DFT results

At the HSE06 level, IrHf (space group Pm-3m, No. 221) (on the lattice of TiIr) shows a theoretical energy band gap of 0.00 eV.
According to PET-OMat-S (machine-learned potential), Pt3Ir3Cr2 (space group Fmmm, No. 69) has a frequency of the lowest Γ-point optical mode (negative values denote imaginary frequencies) of 67.10 cm⁻¹.